Computed values

crystal; space group; case; theory; change in volume [%]
hexagonal MnRuAs; P-62m; at 1.5 GPa; GGA-PBEsol; -0.786
trigonal TaSiCSn; P3m1; at 15 GPa; GGA-PBEsol; -8.780
tetragonal ZnSnO2; P4mm; at 2 GPa; rev-vdW-DF2; -8.012
rhombohedral Bi3Sb2Te5; R-3m; at 3 GPa; GGA-PBEsol; -5.449